r2SCAN+rVV10//rev-vdW-DF2 gives the elementary step cyclo[C(C(CH)(CH$_3$))CHCHC(CH$_2$)CHCH]* -> cyclo[C(C(C)(CH$_3$))CHCHC(CH$_2$)CHCH]* + H* on the Ru(0001) surface (remark: not checked against measurements) a reaction energy at infinite separation of the adsorbed species of -0.38 eV.

optB88-vdW//rev-vdW-DF2 predicts that the dissociation of adsorbed CH$_3$CH$_2$CH$_2$C into adsorbed CH$_3$CH$_2$CHC and H on Rh(111) (remark: not checked against measurements) has a reaction energy at infinite separation of the adsorbed species of 0.12 eV.

RPBE//rev-vdW-DF2 gives the reaction SiBr2N(CH3)2* → SiBrN(CH3)2* + Br* on Si-terminated Mo3Si(110) (remark: not checked against measurements) a reaction energy at infinite separation of the adsorbed species of -0.15 eV.

r2SCAN+rVV10//rev-vdW-DF2 gives dissociation of adsorbed cyclo[CCHCHCHCH] into cyclo[CCCHCHCH]* and H* on Ni/Si-terminated NiSi(111) (remark: not checked against measurements) a reaction energy at infinite separation of the adsorbed species of -0.60 eV.

optB88-vdW//r2SCAN+rVV10 predicts that the reaction [C2H3O2]* + Hf(NMe2)4 → NMe2* + [C2H3O2]Hf(NMe2)3 (Hf(NMe2)4 = tetrakis(dimethylamido)hafnium) at a full inhibitor layer of acetic acid (bound by AcOH + OH* → C2H3O2* + H2O; 3.4 per nm²) on a-SiO$_2$ with an OH site density of 4.1 sites/nm² (1.45 nm² cell) (remark: not checked against measurements; one patch of a glass that a learned potential made; the slab has a lower form) has an energy of the adsorbed products relative to the separated reactants of -2.03 eV and a ΔE$_{rxn}$ (separated reactants → separated products) of -0.71 eV.

RPBE//rev-vdW-DF2 gives SiI$_3$(ads) → SiI$_2$(ads) + I(ads) on Ni-terminated δ-Ni$_2$Si(100) (axes b < a < c) (remark: not checked against measurements; a bond is so stretched that an adsorbate may be little more than its pieces) a reaction energy at infinite separation of the adsorbed species of -0.58 eV.

rev-vdW-DF2 on r2SCAN+rVV10 geometries gives the reaction Zr-O + H2 → Zr-H + H-O of one molecule with one Zr-O bond in glassy ZrO$_2$ (at one 2.01 Å bond picked for a low transition state, with the attacked Zr bonded to 7 O, and the leaving O to 2 Zr at an angle of 150° to the bond) (remark: the same calculation in r2SCAN+rVV10 missed its lab check on reaction energies; a learned potential made the glass; other bonds change too; the search is unsure in glasses with a metal; the attacked bond doesn't fully break) an energy of reaction from the separated gas molecule and glass, negative when energetically favored of 0.53 eV.

RPBE//rev-vdW-DF2 predicts that the reaction Al(C2H5)Cl2* → AlCl2* + C2H5* on Al-terminated Al3Ti(110) (remark: this method puts whole depositions too far uphill) has a reaction energy at infinite separation of the adsorbed species of 0.20 eV.

rev-vdW-DF2//r2SCAN+rVV10 gives the reaction O-H* + MoO2Cl2 → O-MoO2Cl* + HCl at a full inhibitor layer of trichloro(propyl)silane (bound by Si(nPr)Cl3 + H* → SiC3H7Cl2* + HCl; 2.7 per nm²), less one molecule per cell, on amorphous Al2O3 with 7.2 OH per nm² (1.11 nm² cell) (remark: not checked against measurements; one patch of a glass that a learned potential made; the slab has a lower form) an energy of the adsorbed products relative to the separated reactants of -0.74 eV and a ΔE$_{rxn}$ (separated reactants → separated products) of -0.26 eV.

r2SCAN+rVV10//rev-vdW-DF2 predicts that the reaction Co(iPr-amd)* + O* → Co(CH3CH(CH2)NC(CH3)NCH(CH3)CH3)* + OH* on Co(0001) (iPr-amd: N,N'-diisopropylacetamidinate) (remark: this method puts whole depositions too far uphill; its magnetic state may differ from rev-vdW-DF2's) has a reaction energy at infinite separation of the adsorbed species of -0.09 eV.

rev-vdW-DF2//r2SCAN+rVV10 gives the reaction PhCOOH → C7H5O2* + H* (by O-H scission; PhCOOH = benzoic acid) on a-HfO$_2$ with an OH site density of 6.7 sites/nm² (1.19 nm² cell) (remark: not checked against measurements; one patch of a glass that a learned potential made; other bonds change too) an energy of the adsorbed products relative to the separated reactants of -1.38 eV.

RPBE//rev-vdW-DF2 predicts that the surface reaction H$_2$O* + F* ⟶ HF* + OH* on the Mo(321) slab (remark: not checked against measurements) has a reaction energy at infinite separation of the adsorbed species of 0.42 eV.

r2SCAN+rVV10//rev-vdW-DF2 gives the reaction Ti(CH3)CpCl2* + H* → TiCpCl2* + CH4* on Al-terminated γ-TiAl(110) (remark: this method puts whole depositions too far uphill; the energy of spin polarization is rev-vdW-DF2's; the slab's lower magnetic state isn't used) a reaction energy at infinite separation of the adsorbed species of -0.66 eV.

r2SCAN+rVV10//rev-vdW-DF2 gives the decomposition of chemisorbed or physisorbed CH$_2$N to surface-bound CH$_2$ and N on Co/Si-terminated CoSi(100) (remark: not checked against measurements; the energy of spin polarization is rev-vdW-DF2's; the slab's lower magnetic state isn't used) a reaction energy at infinite separation of the adsorbed species of 0.30 eV.

optB88-vdW//r2SCAN+rVV10 gives the reaction [CH3O3S]* + HfCp(NMe2)3 → NMe2* + [CH3O3S]Hf(C5H5)(NMe2)2 (HfCp(NMe2)3 = (cyclopentadienyl)tris(dimethylamido)hafnium) at a full inhibitor layer of methanesulfonic acid (bound by MeSO3H + NH2* → CH3SO3* + NH3; 3.4 per nm²), less one molecule per cell, on non-crystalline Si$_3$N$_4$ with 4.3 surface NH$_2$ and 4.3 surface NH per square nanometer (1.16 nm² cell) (remark: not checked against measurements; its edge-sharing tetrahedra may be unusually reactive; one patch of a glass that a learned potential made; the slab has a lower form) an energy of the adsorbed products relative to the separated reactants of -1.16 eV and a ΔE$_{rxn}$ (separated reactants → separated products) of -0.36 eV.

r2SCAN+rVV10//rev-vdW-DF2 gives the surface reaction SiH$_3$N(C(CH$_3$)(NCH$_3$))(CH$_3$)(ads) → Me-amd(ads) + SiH$_3$(ads) on CoSi$_2$(111) (Si termination) (Me-amd: N,N'-dimethylacetamidinate) (remark: not checked against measurements) a reaction energy at infinite separation of the adsorbed species of -1.31 eV.

optB88-vdW//rev-vdW-DF2 gives the elementary step CHCHCHCHCH* + * → CHCHCCHCH* + H* on NiSi$_2$(111) with Si termination (remark: not checked against measurements) a reaction energy at infinite separation of the adsorbed species of -0.13 eV.

optB88-vdW//r2SCAN+rVV10 predicts that the reaction O-H* + WCl5 → O-WCl4* + HCl on Cu$_2$O(100) with 5.6 bridging OH/nm² (model of native copper oxide) (1.43 nm² cell) (remark: not checked against measurements) has an energy of the adsorbed products relative to the separated reactants of -1.91 eV, a ΔE$_{rxn}$ (separated reactants → separated products) of -1.57 eV and an energy cost of desorbing the volatile by-product of 0.33 eV.

r2SCAN+rVV10 predicts that the reaction [C2H5O]* + Ru(tmm)(CO)3 → [C2H5O]Ru(tmm)(CO)2* + CO (Ru(tmm)(CO)3 = tricarbonyl(trimethylenemethane)ruthenium) at a full inhibitor layer of ethanol (bound by EtOH + OH* → C2H5O* + H2O; 4.7 per nm²) on a-Ta$_2$O$_5$ with an OH site density of 4.7 sites/nm² (1.27 nm² cell) (remark: not checked against measurements; one patch of a glass that a learned potential made; the slab has a lower form) has a ΔE$_{rxn}$ (separated reactants → separated products) of 1.59 eV.

rev-vdW-DF2//r2SCAN+rVV10 gives the reaction Mo(NMe2)4 → C8H23MoN4* + H* (by C-H scission; Mo(NMe2)4 = tetrakis(dimethylamido)molybdenum) on clean Cu(111) (0.88 nm² cell) (remark: not checked against measurements) an adsorbed-product state energy with respect to the isolated reactants (with annealing of the surface) of -0.77 eV.

r2SCAN+rVV10 predicts that the reaction MoOF4 → MoF4* + O* at a full inhibitor layer of (dimethylamino)trimethylsilane (bound by SiMe3(NMe2) → SiC5H14N* + ½ H2; 2.0 per nm²), less one molecule per cell, on clean W(110) (1.48 nm² cell) (remark: not checked against measurements) has an energy of the adsorbed products relative to the separated reactants of -5.49 eV.

r2SCAN+rVV10 predicts that the reaction H(g) + H* → H2(g) (abstraction by a radical) at a surface In atom on InN (0001) face covered with adsorbed hydrogen (H on three top atoms in four, 1.30 nm² cell) (remark: not checked against measurements) has a ΔE$_{rxn}$ from the separated reactants to the separated products of -2.14 eV, a reaction energy ΔE, separated reactants → adsorbed products (before desorption) of -2.30 eV and an energy needed to release the adsorbed product into the gas phase of 0.16 eV.

rev-vdW-DF2 gives cleavage of hydrogen from surface-bound CH$_3$OH, with CH$_3$O and H both staying adsorbed, on tetragonal MoSi$_2$(112) terminated by silicon (remark: not checked against measurements) a reaction energy at infinite separation of the adsorbed species of -1.33 eV.

rev-vdW-DF2 predicts that the decomposition of chemisorbed or physisorbed Al(CH$_3$)$_2$F to surface-bound Al(CH$_3$)$_2$ and F on Al/Rh-terminated RhAl(110) (remark: this method puts whole depositions too far uphill) has a reaction energy at infinite separation of the adsorbed species of 0.85 eV.